r2SCAN predicts that Ti4Cr2Ga3C3 (space group C2/c, monoclinic) has an average QTAIM atomic volume of Ti of 9.4 Å3, an average QTAIM atomic volume of Cr of 10.4 Å3, an average QTAIM atomic volume of Ga of 19.6 Å3 and an average QTAIM atomic volume of C of 11.7 Å3.